Q: What does PBE0-D3(BJ) on r2SCAN+rVV10 geometries give for the reaction Si-N + HF → Si-F + H-N of one molecule with one Si-N bond in amorphous SiBCN containing 8 atomic percent hydrogen (modeled as Si28B24N54C8H10) (one typical site: 1.74 Å bond, attacked Si with 4 N neighbors, leaving N with 1 B and 2 Si neighbors, angles to the bond 116° and 121°) (remark: the same calculation in r2SCAN+rVV10 missed its lab check on reaction energies; the glass is a bond-switching model; other bonds change too; this glass's gap and easiest reactions may be those of defects; the attacked bond doesn't fully break)?
A: The ΔrE relative to the infinitely separated molecule and glass, negative if exoergic is -0.09 eV.

Q: What does PBEsol ΔSCF on r2SCAN+rVV10 geometries give for a C atom (in C8H11O2Si; bonded to 3 H and O; one of 2 alike) of the adsorbed product of the step N-H* + SiPh(OMe)3 → N-SiPh(OMe)2* + MeOH on (0001) face of beta-Si3N4 bearing 6.0 NH2 and 6.0 NH species per square nanometre (0.67 nm⁻² coverage) (remark: its lab check passed, but had no case like this; the product may have lower forms)?
A: The C 1s core ionization energy (relative to the vacuum level of the surface with no adsorbate, calibrated using one experimental peak) is 290.59 eV.

Task: estimate the transition-state theory on optB88-vdW//r2SCAN+rVV10 result for the reaction aniline → C6H7N(H)* (in which the surface's O-H bond parts, with what it took from the surface in brackets) on amorphous MoO3 with 4.1 OH per nm² (a model of molybdenum's native oxide) (1.46 nm² cell, gas at 10 Pa) (remark: r2SCAN+rVV10 missed its lab check on sticking probabilities; an electron probably moves on adsorption; no saddle was found; one patch of a glass that a learned potential made; the adsorbed molecule is an ion).
Answer: log10 of the forward rate per site in s⁻¹ at 250 °C, ignoring the reverse reaction 4.4

Q: What does r2SCAN give for cubic aluminum in No. 225 (uniaxial strain εzz, z ⊥ (100), εxx = εyy = εxy = 0)?
A: The relative change in volume ΔV/V0 under 1.2% tensile strain is 1.2 %, the relative change in volume ΔV/V0 under 3% tensile strain is 3.0 %, the relative change in volume ΔV/V0 under 6% tensile strain is 6.0 %, the relative change in volume ΔV/V0 under 9% tensile strain is 9.0 %, the relative change in volume ΔV/V0 under 12% tensile strain is 12.0 % and the relative change in volume ΔV/V0 under 15% tensile strain is 15.0 %.

Task: estimate the r2SCAN ΔSCF result for a complex of germanium on a lattice site and arsenic on a lattice site (Ge_Si–As_Si) in c-silicon (charge +1, atom: Si with 3 Si at 2.35 to 2.36 Å and 1 As at 2.41 Å, 2.4 Å from the defect) (remark: such values missed their lab check; one k-point can split like atoms by about 0.3 eV; the frozen core may make Si's shifts 10 to 20% too large).
Answer: Si 2p core-level shift (CLS) referenced to the ideal bulk crystal 0.78 eV, initial-state contribution to the Si 2p core-level shift relative to the perfect crystal 0.80 eV and screening contribution to the Si 2p binding-energy shift with respect to the pristine crystal -0.02 eV

Q: What does CCSD(T)//ωB97X-D3(BJ) give for dissociative electron attachment to gas-phase ScO(OH) yielding Sc(OH)⁻ + O (remark: not checked against measurements)?
A: The 0 K thermochemical threshold energy is 6.16 eV.

Task: estimate the r2SCAN result for an O atom (bonded to 1 Ga and 3 Zn; 3.39 Å from the defect) at an O vacancy (charge +2; the missing O was bonded to 4 Zn; nearest metals Zn at 2.2 Å, Zn at 2.6 Å, Zn at 3.0 Å, Ga at 3.1 Å and Zn at 3.2 Å) in a-GaZnO (Ga:Zn = 1:2) (remark: such values missed their lab check; a learned potential made the glass).
Answer: ¹⁷O QCC (C_Q) -1.56 MHz and quadrupolar asymmetry parameter ηQ 0.73

Q: What does transition-state theory on rev-vdW-DF2//r2SCAN+rVV10 give for the reaction HfCl4 → HfCl3* + Cl* at a full inhibitor layer of pivalic acid (bound by tBuCOOH → C5H9O2* + ½ H2; 3.8 per nm²), less one molecule per cell, on bare (0001) face of ruthenium (10 Pa gas pressure, 1.57 nm² cell) (remark: not checked against measurements; from a constrained structure, not a true saddle; the inhibitors move aside, over an unknown barrier; the rate leaves out the wait in a deeper state, so may be far too fast; the top may be a constrained point on the way into the layer; with estimated vibrations)?
A: The log10 of the surface reaction rate constant relative to the adsorbed state, k in s⁻¹, T = 250 °C is 5.6.

Task: estimate the optB88-vdW//r2SCAN+rVV10 result for an inhibitor layer of aniline (bound by aniline → C6H6N* + ½ H2) on bare (110) face of copper (1.08 nm² surface unit cell) (remark: r2SCAN+rVV10 missed its lab check on layers' densities and losses).
Answer: maximum coverage before sites run out or added molecules gain over 0.9 eV less than the first 4.6 molecules per nm²

Q: What does PBEsol give for a phosphorus interstitial (P_i) in zinc blende Ge0.5Si0.5 (modeled as ordered, charge state q = +1) (remark: from a small supercell, whose images affect the defect strongly; the force constants are rough)?
A: The radial force constant kr between P and each of its 3 nearest Si neighbours is 4.3 eV/Å² and the radial force constant kr between P and each of its 3 nearest Ge neighbours is 3.9 eV/Å².

Task: estimate the ωB97M-V//ωB97X-D3(BJ) result for gaseous Y(NHMe)2 (name: bis(methylamido)yttrium) (remark: not checked against measurements).
Answer: adiabatic ionisation potential (AIP) 5.21 eV

Task: estimate the r2SCAN+rVV10 on rev-vdW-DF2 geometries result for an ordered monolayer of the carboxylic acid C5H10O2 (R-COOH → RCOO* + H*, R = butyl, H* on a surface anion) on bare monoclinic ZrO2(-111) (2.25 molecules per nm², 1 per cell) (remark: this kind of calculation missed its lab check; such changes were mostly too negative).
Answer: work function change upon coating (vacuum level shift, no band bending) -1.39 eV

Task: estimate the HISS result for a-SiO2/a-InGaZnO4 interface with a nearby oxygen vacancy (1.3 Å into the amorphous InGaZnO4 from interface 1, total charge 0, reaction: the O vacancy + H2 → 2 H on its cations) (remark: one path at one site in one model; not checked against measurements).
Answer: Ea,fwd 0.82 eV, reverse energy barrier 1.19 eV and reaction energy ΔEr (EFS − EIS) -0.37 eV

Q: What does r2SCAN give for Be-doped polar orthorhombic Hf0.5Zr0.5O2 (Pca2₁) with Be on 3.12% of cation sites and charge-compensating vacancies on 1.56% of O sites (one Zr16Hf15BeO63 quasi-random supercell as a single-domain (001) film, equibiaxial strain of +2%, Voigt axes set with 1 on the long axis and 3 on the polarization vector counted from the fluorite structure) (remark: not checked against measurements)?
A: The second-order elastic constant C11 is 210 GPa, the second-order elastic constant C22 is 353 GPa, the second-order elastic constant C33 is 343 GPa, the second-order elastic constant C23 is 104 GPa, the second-order elastic constant C13 is 57 GPa and the second-order elastic constant C12 is 61 GPa.

Q: What does PBE0-D3(BJ)//ωB97X-D3(BJ) give for gas-phase TiCl3(NH2) fragmenting into TiCl2(NH2) and atomic chlorine (remark: not checked against measurements)?
A: The ΔE_diss(0 K) is 3.95 eV.

Q: What does scalar-relativistic CCSD(T) give for the Ar–W pair (neutral atoms, isolated) (lowest state identified, atoms colliding head-on, vs. initial relative kinetic energy) (remark: not checked against measurements)?
A: The r_min(E = 300 eV) is 0.837 angstrom, the r_min(E = 1000 eV) is 0.598 angstrom and the r_min(E = 3000 eV) is 0.424 angstrom.